Simulation summary

formula	symmetry	functional	remark	result
intermetallic YScPt2	P63/mmc	r2SCAN	-	formation energy -1.3 eV atom⁻¹
PbBiO2I (lead bismuth oxyiodide)	I4mm	HSE06	-	computed Eg^dir 3.09 eV
Li2CuCl4 (dilithium tetrachlorocuprate)	C2/m	r2SCAN	-	formation energy -1.5 eV atom⁻¹
Li2FeN2	Ibam	r2SCAN	-	ρ_calc 3.21 g cm⁻³; energy relative to the most stable decomposition products 37 meV per atom; cohesion energy 3.91 eV atom⁻¹
Cd2Cr4SeS7	R3m	r2SCAN	-	largest atom-resolved magnetic moment 2.83 μB; magnetization 0.50 T; FM stabilisation energy against the most favourable competing order 14 meV per magnetic atom
Li2Mg5Ni3O10 (lithium magnesium nickel oxide)	C2/m	r2SCAN	the magnetic order is undecided	largest atom-resolved magnetic moment 1.59 μB; magnetization 0.26 T; modulus of the electron spin polarization P(EF) 100 %; FM stabilisation energy against the most favourable competing order -0.3 meV per magnetic atom
Na2Al2O(BO3)2	P312	r2SCAN+U	-	formation energy -2.9 eV atom⁻¹
CuCo2InTe4	I-42m	r2SCAN+rVV10	-	V/N 28 Å3/atom